Relaxed structures from a DFT study of interstitial Cl near the interface of amorphous Al2O3 on amorphous InGaZnO4

They can include metastable forms and reference structures, such as a clean host or a free molecule. Learned potentials proposed many of the starting structures, and made any amorphous part.

A periodic cell (Al52ClGa20In20O158Zn20, charge +1), relaxed in r2SCAN:
271
Lattice="11 0 0 0 11 0 0 0 25.6374" pbc="T T T"
O 7.57 9.486 0.217
O 0.279 9.923 0.238
Ga 8.309 3.767 0.301
In 2.577 3.954 0.491
Zn 6.957 0.261 0.69
Zn 3.548 0.552 0.68
O 5.704 7.195 0.671
In 9.41 9.101 1.033
Ga 5.69 5.304 1.067
O 8.967 5.347 1.088
In 3.572 7.518 1.087
O 1.389 7.73 1.146
O 5.838 3.238 1.171
In 10.948 6.153 1.161
O 3.838 5.388 1.328
O 9.1 2.68 1.593
Zn 0.005 2.907 1.631
O 3.335 9.841 1.62
O 0.414 0.981 1.73
O 3.074 2.208 1.653
Zn 1.459 9.66 1.841
O 0.931 4.494 2.186
O 5.822 0.308 2.363
O 8.776 10.634 2.422
O 9.632 7.569 2.528
Ga 5.787 2.142 2.574
O 6.382 5.562 2.861
Zn 8.438 5.847 2.932
Ga 10.348 0.326 3.057
O 4.254 7.713 3.098
Ga 2.821 2.037 3.447
Zn 8.849 2.914 3.48
O 0.386 9.76 3.497
In 4.24 9.901 3.518
O 1.022 6.738 3.739
O 7.155 2.139 3.822
O 4.575 2.71 3.888
Zn 4.957 4.715 3.948
Ga 1.328 4.897 3.976
Ga 10.713 8.018 3.964
In 7.334 10.938 4.077
O 2.889 0.392 4.222
O 9.367 4.582 4.238
Zn 2.839 7.15 4.287
In 5.996 7.327 4.262
O 1.625 3.039 4.373
O 6.007 9.385 4.45
O 10.108 1.506 4.45
O 3.195 5.222 4.587
O 7.903 6.915 4.951
Zn 1.56 10.201 5.061
O 2.93 8.857 5.155
O 8.739 10.09 5.407
Ga 5.697 2.459 5.482
O 6.147 4.269 5.534
Zn 0.126 3.001 5.659
O 10.629 8.192 5.77
O 6.474 0.874 5.867
O 0.854 4.946 5.925
In 8.264 5.018 5.916
O 5.052 6.862 6.13
In 9.747 0.586 6.389
In 2.79 4.109 6.41
In 8.606 8.267 6.506
O 4.128 2.405 6.599
Zn 0.272 6.59 6.707
O 0.772 10.771 6.759
O 9.74 2.663 7.015
In 3.853 8.308 6.955
Zn 2.74 0.951 7.072
O 1.51 2.551 7.182
Zn 5.672 5.434 7.344
O 9.383 6.359 7.315
O 4.114 10.415 7.322
O 1.701 7.721 7.629
In 6.302 10.859 7.628
O 7.446 4.485 7.773
O 7.051 8.875 7.785
Ga 0.766 9.326 7.939
O 8.386 0.493 8.005
O 4.007 4.568 8.109
In 8.077 2.621 8.466
Ga 4.386 2.702 8.543
O 6.061 1.897 8.588
In 0.251 3.044 8.782
O 10.123 9.088 8.793
Zn 8.63 5.562 8.95
O 3.295 1.177 9.108
O 4.198 8.335 9.061
Ga 3.854 10.224 9.238
O 5.943 6.155 9.25
O 1.935 9.779 9.372
O 9.489 3.88 9.626
Zn 2.193 7.623 9.588
In 6.36 8.198 9.646
O 10.896 1.175 9.675
O 5.677 10.421 9.835
In 9.264 10.951 9.808
Zn 1.621 0.538 10.122
O 1.68 3.857 10.055
Ga 4.574 5.274 10.112
O 8.319 7.036 10.206
Ga 9.981 7.867 10.268
O 4.547 3.398 10.361
O 0.464 6.848 10.382
Zn 6.108 1.348 10.518
O 8.044 1.638 10.473
O 3.141 6.381 10.708
Ga 2.931 2.991 11.206
O 8.622 9.732 11.318
In 9.193 2.856 11.646
In 1.19 5.266 11.607
O 10.016 9.244 11.589
O 2.259 1.369 11.714
Zn 7.3 5.986 11.658
O 3.432 9.338 11.753
O 5.362 5.822 11.876
Ga 4.245 7.449 11.858
O 5.904 8.423 11.924
O 5.244 1.22 12.201
Zn 5.092 10.318 12.212
O 0.015 3.368 12.363
O 8.184 4.497 12.402
O 2.811 4.206 12.571
O 10.233 0.735 12.873
Ga 0.955 1.459 12.973
Cl 8.446 7.475 13.286
Ga 2.487 9.067 13.322
Ga 10.667 9.885 13.338
Zn 4.375 4.877 13.41
O 0.753 8.311 13.437
O 3.46 7.344 13.488
O 0.417 5.593 13.565
Ga 5.959 1.993 13.668
O 7.832 2.128 13.718
Ga 6.527 8.417 13.76
O 1.452 10.707 13.847
O 5.908 3.805 13.959
O 6.205 10.175 14.046
Al 7.772 4.017 14.061
Al 0.077 3.96 14.156
O 1.016 2.475 14.424
Al 0.632 6.971 14.6
O 9.586 9.963 14.806
In 9.276 1.088 14.911
O 9.438 3.713 14.883
O 7.489 5.476 15.126
O 3.211 9.253 15.081
O 4.167 5.653 15.35
Al 3.703 7.477 15.332
O 5.751 7.57 15.262
O 5.311 1.434 15.351
O 2.018 6.73 15.618
Al 1.997 10.416 15.628
O 10.286 7.194 15.7
Al 6.152 10.902 15.662
O 3.092 3.383 15.862
Al 5.848 5.647 15.875
Al 1.45 2.503 16.143
O 0.68 4.268 16.053
Al 2.486 5.039 16.08
Al 8.698 6.452 16.063
O 7.766 0.324 16.245
Al 9.907 8.919 16.237
O 2.28 0.964 16.313
Al 4.612 2.726 16.427
O 8.23 8.183 16.4
O 0.606 9.581 16.372
O 10.563 1.86 16.547
Al 9.825 3.553 16.72
O 5.76 4.053 16.799
O 5.561 9.708 16.802
Al 6.564 8.19 16.958
O 8.954 5.124 17.236
O 8.095 2.787 17.277
O 3.94 7.645 17.292
O 6.633 6.358 17.411
Al 7.293 4.307 17.646
O 2.801 10.156 17.739
Al 7.877 1.131 17.812
O 4.319 1.897 17.941
O 2.514 5.214 17.85
Al 4.241 9.274 17.879
O 1.573 2.569 18.07
Al 1.076 9.569 18.085
Al 2.668 1.026 18.165
Al 2.752 6.858 18.372
O 10.182 9.076 18.442
O 10.35 3.501 18.526
Al 10.894 1.764 18.632
O 1.393 7.935 18.598
O 6.48 0.502 18.681
Al 1.173 4.292 18.669
O 6.759 8.482 18.735
O 0.89 0.186 18.82
O 9.327 0.781 18.753
O 0.136 5.735 18.91
Al 9.472 5.038 19.231
Al 7.216 6.766 19.175
O 8.958 6.831 19.343
Al 10.71 7.422 19.273
O 7.484 4.727 19.357
Al 5.122 1.492 19.501
Al 9.489 10.261 19.63
O 4.575 9.318 19.663
Al 6.395 9.947 19.824
O 3.347 0.876 19.917
O 3.485 6.717 19.97
O 0.459 1.899 20.44
O 1.901 4.226 20.357
O 5.968 6.375 20.381
O 5.997 2.787 20.467
O 8.017 10.147 20.52
Al 0.99 0.186 20.711
Al 6.165 4.608 20.806
Al 4.865 7.746 20.777
O 2.08 9.744 20.847
O 5.579 0.334 20.91
O 9.779 4.703 20.958
O 0.109 7.478 21.004
Al 3.769 10.45 20.971
Al 2.963 5.459 21.084
O 10.472 10.324 21.052
Al 1.302 2.981 21.483
O 6.221 8.765 21.487
O 4.392 4.56 21.655
Al 6.608 1.647 21.834
Al 0.062 5.781 21.821
Al 1.67 8.167 21.777
O 3.622 8.245 22.021
O 1.83 6.279 22.161
Al 7.608 9.61 22.156
O 8.273 2.334 22.256
O 7.197 4.845 22.316
Al 8.878 4.183 22.4
O 1.001 0.46 22.525
O 2.697 2.443 22.507
O 0.452 3.973 22.64
O 3.871 10.921 22.778
Al 4.147 3.352 22.926
Al 10.618 10.231 22.859
O 7.006 0.098 23.028
O 9.081 9.075 23
O 5.614 2.381 23.14
O 9.8 5.935 23.106
Al 2.47 0.842 23.309
O 0.78 8.856 23.278
O 5.033 6.445 23.615
Al 6.587 5.763 23.712
Al 4.15 7.915 23.651
Al 9.288 7.458 23.771
Al 5.359 10.833 23.758
Al 8.706 1.713 23.878
O 10.008 0.532 24.184
O 9.321 3.541 24.208
O 7.587 7.169 24.199
Al 0.107 3.947 24.331
O 5.362 9.127 24.264
O 4.066 3.477 24.691
O 2.833 8.053 24.782
O 2.148 0.534 24.97
Al 5.718 2.643 25.028
Al 1.05 8.403 25.018
O 6.702 4.615 25.101
O 5.203 0.812 25.248
O 7.508 1.958 25.189
O 1.001 5.162 25.217
O 10.276 7.669 25.233
Al 6.559 8.222 25.207
O 0.6 2.589 25.341
Al 0.444 0.754 25.496

A periodic cell (Al52ClGa20In20O158Zn20, charge +1), relaxed in r2SCAN:
271
Lattice="11 0 0 0 11 0 0 0 25.6374" pbc="T T T"
O 7.57 9.486 0.224
O 0.28 9.922 0.242
Ga 8.303 3.762 0.311
In 2.575 3.952 0.5
Zn 6.954 0.261 0.69
Zn 3.552 0.545 0.685
O 5.704 7.192 0.667
In 9.41 9.096 1.044
Ga 5.693 5.304 1.079
O 8.967 5.34 1.095
In 3.578 7.516 1.087
O 1.391 7.725 1.147
O 5.847 3.235 1.178
In 10.948 6.149 1.17
O 3.839 5.388 1.331
O 9.093 2.671 1.603
Zn 10.997 2.905 1.642
O 3.339 9.828 1.618
O 0.415 0.979 1.741
O 3.096 2.204 1.658
Zn 1.461 9.65 1.843
O 0.937 4.486 2.188
O 5.826 0.298 2.367
O 8.783 10.62 2.444
O 9.64 7.56 2.536
Ga 5.785 2.132 2.579
O 6.388 5.561 2.871
Zn 8.44 5.835 2.946
Ga 10.357 0.317 3.072
O 4.283 7.702 3.103
Ga 2.84 2.028 3.45
Zn 8.85 2.896 3.495
O 0.393 9.748 3.499
In 4.254 9.888 3.513
O 1.026 6.72 3.745
O 7.153 2.12 3.83
O 4.59 2.7 3.909
Zn 4.976 4.71 3.968
Ga 1.333 4.876 3.984
Ga 10.718 8.006 3.976
In 7.352 10.928 4.105
O 2.912 0.383 4.223
O 9.367 4.567 4.242
Zn 2.848 7.133 4.267
In 6.015 7.328 4.301
O 1.625 3.015 4.36
O 10.1 1.485 4.473
O 6.007 9.395 4.481
O 3.205 5.205 4.595
O 7.922 6.91 4.978
Zn 1.578 10.198 5.05
O 2.936 8.84 5.139
O 8.742 10.061 5.44
Ga 5.737 2.452 5.496
O 6.171 4.264 5.544
Zn 0.147 2.95 5.663
O 10.651 8.175 5.783
O 6.585 0.911 5.936
O 0.866 4.908 5.925
In 8.279 5.001 5.933
O 5.069 6.829 6.16
In 9.74 0.553 6.431
In 2.813 4.093 6.422
O 4.176 2.398 6.629
In 8.644 8.244 6.565
Zn 0.294 6.557 6.7
O 0.782 10.765 6.736
In 3.853 8.289 6.94
O 9.758 2.627 7.035
Zn 2.771 0.936 7.065
O 1.541 2.529 7.174
O 9.417 6.31 7.315
O 4.142 10.398 7.298
Zn 5.704 5.401 7.38
O 1.712 7.699 7.601
In 6.346 10.831 7.65
O 7.467 4.455 7.797
O 7.022 8.826 7.763
Ga 0.751 9.299 7.881
O 8.438 0.428 8.108
O 4.018 4.563 8.127
In 8.103 2.565 8.498
Ga 4.414 2.679 8.577
O 6.097 1.887 8.66
O 10.097 9.051 8.71
In 0.26 3.02 8.771
Zn 8.674 5.543 8.966
O 4.189 8.31 9.047
O 3.32 1.141 9.102
Ga 3.862 10.204 9.205
O 5.944 6.087 9.346
O 1.928 9.758 9.322
O 9.469 3.818 9.638
Zn 2.126 7.651 9.574
In 6.311 8.16 9.621
O 10.955 1.163 9.658
O 5.69 10.391 9.802
In 9.395 10.87 9.916
O 1.664 3.879 10.029
Zn 1.663 0.506 10.124
Ga 4.469 5.261 10.103
O 8.292 7.091 10.126
Ga 9.947 7.928 10.32
O 4.498 3.391 10.377
O 0.411 6.875 10.371
Zn 6.16 1.258 10.548
O 8.114 1.454 10.57
O 3.057 6.402 10.684
Ga 2.877 3.015 11.209
O 9.88 9.46 11.401
Zn 7.122 5.884 11.476
In 1.138 5.296 11.581
O 2.254 1.378 11.714
In 9.191 2.82 11.669
O 3.346 9.383 11.745
Ga 4.158 7.453 11.849
O 5.216 5.813 11.886
O 5.782 8.463 11.887
O 5.258 1.206 12.215
Zn 5.015 10.319 12.246
O 10.941 3.562 12.34
O 7.974 4.392 12.278
O 2.75 4.225 12.571
O 10.256 0.81 12.834
O 7.77 7.412 12.764
Ga 1.027 1.391 13.04
Cl 9.322 6.847 13.076
Ga 10.579 9.868 13.128
Ga 2.457 9.108 13.339
Zn 4.326 4.854 13.417
O 3.407 7.386 13.497
O 0.731 8.365 13.455
O 0.482 5.678 13.609
Ga 5.964 2.003 13.674
O 7.835 2.14 13.738
Ga 6.49 8.366 13.717
O 1.434 10.727 13.875
O 5.875 3.808 14.004
Al 7.744 4.057 14.013
O 6.234 10.138 14.032
Al 0.068 4.023 14.129
O 1.017 2.542 14.378
O 9.51 9.924 14.615
Al 0.661 7.047 14.662
O 9.422 3.803 14.84
In 9.281 1.068 14.875
O 7.478 5.562 15.038
O 3.176 9.27 15.104
O 5.714 7.58 15.246
O 4.15 5.665 15.337
Al 3.701 7.498 15.332
O 5.33 1.421 15.354
Al 6.175 10.883 15.642
O 2.027 6.77 15.682
Al 1.962 10.424 15.668
Al 5.845 5.655 15.837
O 10.292 7.216 15.76
O 3.09 3.394 15.852
O 0.675 4.288 16.046
Al 1.431 2.531 16.115
Al 2.486 5.053 16.083
Al 8.682 6.458 16.065
Al 9.844 8.95 16.072
O 7.802 0.276 16.237
O 2.255 0.993 16.296
O 8.184 8.212 16.288
Al 4.613 2.729 16.41
O 0.491 9.656 16.368
O 10.541 1.877 16.472
Al 9.805 3.561 16.681
O 5.76 4.069 16.78
O 5.538 9.724 16.79
Al 6.535 8.202 16.934
O 8.079 2.773 17.24
O 8.924 5.115 17.209
O 3.956 7.654 17.295
O 6.652 6.375 17.372
Al 7.284 4.287 17.643
O 2.739 10.153 17.686
Al 7.883 1.122 17.793
O 4.303 1.906 17.926
O 2.516 5.216 17.853
Al 4.202 9.299 17.855
O 1.546 2.581 18.057
Al 0.99 9.576 18.088
Al 2.641 1.04 18.151
Al 2.741 6.872 18.354
O 10.324 3.503 18.502
O 10.185 9.091 18.545
O 1.377 7.941 18.564
O 6.476 0.512 18.662
Al 10.887 1.783 18.66
Al 1.165 4.305 18.661
O 6.771 8.496 18.708
O 0.882 0.206 18.825
O 9.326 0.798 18.754
O 0.123 5.737 18.904
Al 9.461 5.036 19.228
Al 7.207 6.776 19.15
O 7.474 4.721 19.344
O 8.946 6.823 19.322
Al 10.697 7.43 19.272
Al 5.114 1.498 19.485
O 4.56 9.33 19.636
Al 9.478 10.288 19.662
Al 6.386 9.953 19.805
O 3.335 0.876 19.895
O 3.463 6.733 19.961
O 5.953 6.38 20.349
O 1.891 4.235 20.353
O 0.454 1.916 20.45
O 5.986 2.791 20.46
O 7.995 10.175 20.524
Al 0.984 0.198 20.723
Al 6.154 4.615 20.797
Al 4.85 7.753 20.757
O 2.068 9.752 20.848
O 5.563 0.339 20.893
O 9.774 4.702 20.954
O 0.105 7.477 21.003
Al 3.762 10.458 20.963
Al 2.954 5.47 21.076
O 10.453 10.367 21.083
Al 1.303 2.995 21.489
O 6.211 8.766 21.462
O 4.384 4.571 21.647
Al 6.598 1.65 21.829
Al 0.058 5.784 21.822
Al 1.662 8.173 21.777
O 3.619 8.252 22.014
O 1.828 6.285 22.164
Al 7.592 9.613 22.152
O 8.264 2.339 22.258
O 7.188 4.855 22.308
Al 8.869 4.191 22.399
O 1.005 0.472 22.536
O 2.699 2.454 22.507
O 0.45 3.983 22.645
O 3.868 10.928 22.773
Al 4.147 3.368 22.927
Al 10.612 10.244 22.876
O 6.987 0.1 23.019
O 9.066 9.081 23.001
O 5.612 2.393 23.137
O 9.789 5.941 23.1
Al 2.473 0.854 23.316
O 0.771 8.861 23.28
O 5.026 6.443 23.61
Al 4.146 7.913 23.644
Al 6.581 5.763 23.714
Al 9.282 7.464 23.771
Al 5.35 10.832 23.758
Al 8.707 1.725 23.88
O 10.005 0.538 24.193
O 9.319 3.545 24.21
O 7.582 7.169 24.2
Al 0.104 3.949 24.337
O 5.361 9.125 24.259
O 4.063 3.481 24.695
O 2.832 8.054 24.779
O 2.151 0.54 24.977
Al 5.717 2.648 25.029
Al 1.048 8.4 25.019
O 6.697 4.612 25.102
O 5.201 0.814 25.247
O 7.506 1.958 25.189
O 0.999 5.163 25.222
O 10.272 7.669 25.236
Al 6.558 8.224 25.209
O 0.597 2.59 25.35
Al 0.446 0.755 25.506

A periodic cell (Al52ClGa20In20O158Zn20, charge +1), relaxed in r2SCAN:
271
Lattice="11 0 0 0 11 0 0 0 25.6374" pbc="T T T"
O 7.575 9.489 0.228
Ga 8.312 3.765 0.307
O 0.285 9.929 0.251
In 2.583 3.96 0.498
Zn 6.963 0.265 0.69
Zn 3.56 0.549 0.688
O 5.715 7.196 0.674
In 9.415 9.101 1.045
Ga 5.702 5.309 1.076
O 8.98 5.342 1.093
In 3.589 7.521 1.085
O 5.854 3.244 1.176
In 10.958 6.156 1.171
O 1.401 7.731 1.153
O 3.848 5.392 1.337
O 9.1 2.675 1.601
Zn 0.003 2.914 1.638
O 3.343 9.836 1.625
O 0.426 0.99 1.744
O 3.104 2.212 1.656
Zn 1.466 9.654 1.847
O 0.943 4.492 2.187
O 5.831 0.303 2.368
O 8.785 10.633 2.437
O 9.638 7.568 2.542
Ga 5.786 2.137 2.571
O 6.4 5.569 2.87
Zn 8.451 5.838 2.939
Ga 10.358 0.329 3.065
O 4.293 7.71 3.098
Ga 2.845 2.037 3.447
Zn 8.851 2.908 3.49
O 0.387 9.754 3.495
In 4.26 9.895 3.515
O 1.021 6.726 3.742
O 7.154 2.133 3.822
O 4.595 2.713 3.898
Zn 4.975 4.723 3.956
Ga 1.329 4.882 3.982
Ga 10.717 8.013 3.982
In 7.359 10.934 4.096
O 2.925 0.398 4.233
O 9.373 4.575 4.242
Zn 2.85 7.135 4.246
In 6.035 7.338 4.283
O 1.63 3.02 4.36
O 10.099 1.494 4.467
O 6.014 9.402 4.481
O 3.201 5.21 4.584
O 7.933 6.921 4.99
Zn 1.579 10.209 5.03
O 2.926 8.843 5.122
O 8.75 10.059 5.43
Ga 5.749 2.46 5.477
O 6.176 4.275 5.533
Zn 0.147 2.954 5.658
O 10.665 8.177 5.794
O 6.602 0.921 5.921
O 0.861 4.909 5.919
In 8.288 5.01 5.934
O 5.067 6.834 6.123
In 9.745 0.556 6.418
In 2.812 4.091 6.405
O 4.18 2.394 6.6
In 8.657 8.254 6.576
Zn 0.291 6.547 6.709
O 0.784 10.769 6.716
In 3.847 8.276 6.914
Zn 2.771 0.944 7.021
O 9.764 2.628 7.035
O 1.54 2.535 7.167
Zn 5.699 5.398 7.333
O 9.414 6.314 7.334
O 4.153 10.397 7.251
O 1.722 7.679 7.598
In 6.347 10.837 7.627
O 7.472 4.441 7.787
O 7.034 8.844 7.773
Ga 0.753 9.28 7.836
O 8.443 0.423 8.092
O 4.024 4.551 8.102
In 8.113 2.564 8.492
Ga 4.422 2.681 8.546
O 6.1 1.875 8.628
O 10.093 9.029 8.662
In 0.261 3.028 8.768
Zn 8.645 5.536 8.974
O 4.179 8.316 9.021
O 3.322 1.149 9.069
Ga 3.844 10.211 9.137
O 5.945 6.116 9.246
O 1.922 9.77 9.271
O 10.959 1.169 9.649
Zn 2.154 7.652 9.581
In 6.299 8.159 9.604
O 9.473 3.822 9.654
O 5.646 10.392 9.807
In 9.399 10.876 9.891
O 1.684 3.863 10.026
Zn 1.669 0.51 10.096
Ga 4.54 5.266 10.081
O 8.302 7.082 10.173
Ga 9.976 7.93 10.274
O 4.537 3.398 10.354
O 0.429 6.864 10.372
Zn 6.165 1.264 10.52
O 8.108 1.465 10.536
O 3.109 6.374 10.669
Ga 2.923 3.001 11.195
O 9.929 9.471 11.338
In 1.156 5.259 11.568
Zn 7.28 5.956 11.603
O 2.282 1.363 11.699
In 9.188 2.782 11.692
O 3.249 9.282 11.676
Ga 4.182 7.452 11.826
O 5.336 5.858 11.857
O 5.804 8.504 11.894
Zn 4.796 10.377 12.081
O 5.266 1.219 12.18
O 0.027 3.372 12.332
O 8.165 4.471 12.358
O 2.794 4.219 12.554
O 10.18 0.825 12.776
Ga 0.933 1.48 12.923
Ga 10.557 9.903 13.087
Cl 8.366 7.515 13.166
Ga 2.372 9.039 13.294
Zn 4.355 4.897 13.392
O 0.637 8.304 13.363
O 0.39 5.579 13.518
O 3.426 7.362 13.472
Ga 5.944 2.016 13.654
O 7.818 2.146 13.707
Ga 6.39 8.382 13.703
O 1.344 10.704 13.774
O 5.892 3.828 13.929
Al 7.757 4.043 14.035
Al 0.067 3.955 14.133
O 5.229 10.08 14.096
O 6.786 10.219 14.089
O 0.988 2.456 14.406
Al 0.585 6.96 14.532
O 9.516 9.99 14.599
In 9.261 1.106 14.899
O 9.421 3.729 14.858
O 7.463 5.509 15.091
O 3.017 9.214 15.082
O 4.139 5.668 15.337
Al 3.629 7.483 15.324
O 5.721 7.591 15.257
O 5.376 1.48 15.368
O 1.958 6.709 15.572
O 10.215 7.2 15.589
Al 1.846 10.431 15.575
Al 6.163 10.923 15.696
O 3.078 3.377 15.849
Al 5.825 5.675 15.863
O 0.662 4.262 16.021
Al 9.829 8.939 15.984
Al 1.427 2.498 16.129
Al 2.454 5.033 16.06
Al 8.652 6.466 16.066
O 7.801 0.316 16.287
O 2.231 0.945 16.29
Al 4.606 2.743 16.431
O 8.215 8.225 16.369
O 0.442 9.646 16.376
O 10.536 1.868 16.525
Al 9.812 3.563 16.704
O 5.743 4.087 16.799
O 5.539 9.725 16.815
Al 6.557 8.223 16.961
O 8.944 5.135 17.217
O 8.082 2.799 17.269
O 3.905 7.652 17.267
O 6.653 6.39 17.385
Al 7.286 4.316 17.641
O 2.732 10.145 17.746
Al 7.886 1.15 17.837
O 2.491 5.22 17.828
O 4.293 1.887 17.926
Al 4.186 9.286 17.863
O 1.556 2.575 18.055
Al 0.978 9.576 18.097
Al 2.631 1.007 18.157
Al 2.724 6.864 18.361
O 10.341 3.517 18.515
O 1.367 7.932 18.558
O 10.208 9.1 18.627
O 6.471 0.521 18.681
Al 10.887 1.784 18.66
Al 1.169 4.299 18.677
O 6.767 8.497 18.736
O 0.873 0.212 18.835
O 9.32 0.823 18.801
O 0.136 5.741 18.945
Al 9.47 5.044 19.244
Al 7.215 6.781 19.174
O 7.474 4.734 19.349
O 8.951 6.825 19.348
Al 10.699 7.442 19.306
Al 5.101 1.498 19.496
O 4.561 9.325 19.647
Al 9.48 10.305 19.695
Al 6.383 9.96 19.822
O 3.33 0.879 19.912
O 3.471 6.728 19.954
O 1.917 4.229 20.355
O 5.956 6.384 20.365
O 0.464 1.927 20.455
O 5.983 2.793 20.465
O 7.99 10.182 20.543
Al 0.983 0.207 20.734
Al 6.157 4.617 20.801
Al 4.854 7.758 20.762
O 5.559 0.341 20.908
O 2.061 9.754 20.862
O 9.775 4.7 20.97
O 0.103 7.482 21.036
Al 3.755 10.456 20.971
Al 2.964 5.474 21.082
O 10.446 10.396 21.117
Al 1.321 2.996 21.495
O 6.211 8.769 21.483
O 4.394 4.579 21.656
Al 6.599 1.65 21.832
Al 0.064 5.782 21.834
Al 1.661 8.177 21.793
O 3.62 8.25 22.018
O 1.837 6.286 22.168
Al 7.597 9.613 22.167
O 8.265 2.339 22.261
O 7.192 4.856 22.313
Al 8.867 4.185 22.406
O 2.713 2.457 22.516
O 1.013 0.486 22.551
O 0.471 3.99 22.648
O 3.87 10.924 22.784
Al 4.157 3.374 22.933
Al 10.619 10.255 22.895
O 6.995 0.104 23.032
O 9.072 9.084 23.017
O 5.618 2.395 23.143
O 9.801 5.936 23.119
Al 2.483 0.86 23.325
O 0.779 8.871 23.295
O 5.033 6.449 23.624
Al 4.153 7.919 23.647
Al 6.588 5.768 23.715
Al 9.292 7.465 23.778
Al 5.355 10.835 23.763
Al 8.707 1.72 23.881
O 10.009 0.542 24.207
O 9.326 3.541 24.209
O 7.59 7.172 24.203
Al 0.111 3.958 24.336
O 5.366 9.129 24.267
O 4.074 3.49 24.699
O 2.839 8.06 24.784
O 2.158 0.545 24.986
Al 5.724 2.651 25.03
Al 1.056 8.408 25.028
O 6.709 4.618 25.103
O 7.511 1.962 25.193
O 1.008 5.17 25.224
O 10.28 7.673 25.244
Al 6.566 8.226 25.211
O 5.208 0.819 25.251
O 0.606 2.599 25.35
Al 0.453 0.764 25.51
